Within r2SCAN+rVV10, TiAs$_{2}$O$_{6}$ClF [P3] (remark: doubtful: it includes the strain energy of another functional's geometry) is found to have an energy of mixing from TiAs2O6F2 and TiAs2O6Cl2 in the P-3 structure of 3.569 meV/atom.